gas-phase release of a singly charged fluorine cation from NbOF₂⁺ to form NbOF by ωB97M-V//ωB97X-D3(BJ) (remark: not checked against measurements) -> dissociation energy at 0 K 14.96 eV
junction with 7 monolayers of bcc Mo(110) between two fcc Rh(111) electrodes, stacking sequence from the bottom, 6:5:6 surface-cell match, coherency strain at most 3%, relative azimuthal rotation of close-packed rows between neighbours 19° then 19°, twin relationship between the leads by LAK + Landauer transport (remark: the same calculation in r2SCAN missed its lab check on sharp joins of pure metals; an idealized interface) -> specific resistance 2.01 fΩ m², mean electron reflection probability 81.9 %, Landauer conductance per area 0.4085 ×10¹⁵ S/m²
CH₃CHCH₂* → CH₃CHCH* + H* on the Si-terminated NbSi₂(101̄2) surface by harmonic transition-state theory on optB88-vdW//rev-vdW-DF2 (remark: the same calculation in rev-vdW-DF2 missed its lab check on barriers) -> log10 of the forward rate constant in s⁻¹ (200 °C) 5.4, log10 of the forward rate constant in s⁻¹ (300 °C) 6.7, log10 of the forward rate constant in s⁻¹ (400 °C) 7.7, log10 of the backward rate constant in s⁻¹ (300 °C, per site at unit coverages) 3.1, log10 of the reaction probability per collision from the gas (300 °C) -2.4
lone Cu ad-atom on Ir(111), adsorption only, no surface reaction by r2SCAN+rVV10 (remark: this method missed its lab check) -> binding energy against the free atom (positive if bound) 3.66 eV